formula & symmetry & theory & remark & B/G & speed of longitudinal sound waves [km s⁻¹] & v$_{t}$ [km s⁻¹] & mean sound speed [km s⁻¹] & characteristic Debye temperature Θ [K] & theoretical minimum κ$_{L}$ [W/m·K] \\
\hline
La$_{2}$Ag$_{4}$GaAl$_{3}$ & No. 115 & r²SCAN & metallic, and in good metals electrons carry most of the heat & 2.60 & 4.30 & 2.17 & 2.43 & 261 & 0.62 \\
ordered Ba$_{0.25}$Sr$_{0.75}$F$_{2}$ & No. 221 & r²SCAN & - & 2.18 & 5.03 & 2.69 & 3.00 & 347 & 0.87 \\
LaNi$_{4}$Zn & No. 65 & r²SCAN & metallic, and in good metals electrons carry most of the heat & 2.44 & 4.97 & 2.56 & 2.87 & 350 & 0.94 \\
TiP$_{2}$O$_{6}$F$_{2}$ & No. 147 & r2SCAN+rVV10 & - & 1.12 & 4.85 & 3.10 & 3.40 & 434 & 1.1 \\
PtSiS & No. 29 & r²SCAN & - & 1.72 & 5.66 & 3.24 & 3.60 & 422 & 1.0 \\
C$_{10}$H$_{6}$AgNO$_{2}$ & No. 15 & r2SCAN+rVV10 & - & 3.02 & 3.71 & 1.78 & 2.00 & 277 & 0.87 \\
Sr$_{2}$ZnBi$_{5}$ & No. 107 & r2SCAN+rVV10 & metallic, and in good metals electrons carry most of the heat & 2.18 & 2.22 & 1.19 & 1.33 & 126 & 0.26 \\
Mg$_{3}$In$_{12}$Sn & No. 123 & r²SCAN & metallic, and in good metals electrons carry most of the heat & 6.88 & 2.86 & 1.00 & 1.13 & 116 & 0.32 \\
monoclinic WO2 & P21/c & r2SCAN+U & - & 2.32 & 6.05 & 3.16 & 3.54 & 468 & 1.4 \\
MgMoO$_{4}$ & No. 63 & r²SCAN & - & 1.48 & 5.63 & 3.36 & 3.72 & 469 & 1.2 \\
alpha-K$_{2}$Te$_{2}$ & - & r2SCAN+rVV10 & - & 1.99 & 2.81 & 1.54 & 1.72 & 148 & 0.27 \\
Ti3VPt12 & P4/mmm & r²SCAN & metallic, and in good metals electrons carry most of the heat & 2.20 & 4.83 & 2.57 & 2.87 & 346 & 0.91 \\
Ca$_{5}$LaAu$_{6}$ & No. 65 & r²SCAN & metallic, and in good metals electrons carry most of the heat & 2.48 & 3.20 & 1.64 & 1.84 & 190 & 0.43 \\
Fe$_{3}$Co & No. 129 & r²SCAN & metallic, and in good metals electrons carry most of the heat & 1.97 & 6.28 & 3.46 & 3.85 & 508 & 1.4 \\
Y$_{2}$Ni$_{3}$CuGe$_{4}$ & No. 115 & r²SCAN & metallic, and in good metals electrons carry most of the heat & 2.19 & 5.30 & 2.83 & 3.16 & 373 & 0.96 \\
C14H16CuN8O10 & P-1 & r2SCAN+rVV10 & - & 2.31 & 4.78 & 2.50 & 2.80 & 398 & 1.2 \\
Zr$_{6}$MoTe$_{2}$ & No. 189 & r²SCAN & metallic, and in good metals electrons carry most of the heat & 2.19 & 4.91 & 2.62 & 2.92 & 311 & 0.72 \\
CaRhAlSi$_{2}$ & No. 119 & r²SCAN & metallic, and in good metals electrons carry most of the heat & 1.73 & 6.75 & 3.85 & 4.28 & 496 & 1.2 \\
Hf$_{3}$NiRhPdAl$_{3}$ & No. 174 & r²SCAN & metallic, and in good metals electrons carry most of the heat & 2.16 & 5.11 & 2.74 & 3.06 & 357 & 0.91 \\
ScHf$_{2}$Zn$_{3}$ & No. 123 & r²SCAN & metallic, and in good metals electrons carry most of the heat & 2.20 & 4.34 & 2.31 & 2.58 & 294 & 0.73 \\
Fr$_{2}$SnI$_{6}$ & No. 225 & r2SCAN+rVV10 & - & 1.89 & 2.06 & 1.15 & 1.28 & 107 & 0.19 \\
GeP$_{2}$S$_{6}$ & No. 146 & r2SCAN+rVV10 & - & 1.48 & 4.34 & 2.59 & 2.86 & 308 & 0.69 \\
C$_{24}$H$_{38}$Cu$_{4}$I$_{6}$N$_{4}$O$_{4}$ & No. 2 & r2SCAN+rVV10 & - & 2.17 & 2.82 & 1.51 & 1.68 & 224 & 0.65 \\
Sc$_{6}$MnSb$_{2}$ & No. 189 & r²SCAN & metallic, and in good metals electrons carry most of the heat & 1.60 & 5.21 & 3.04 & 3.37 & 354 & 0.78 \\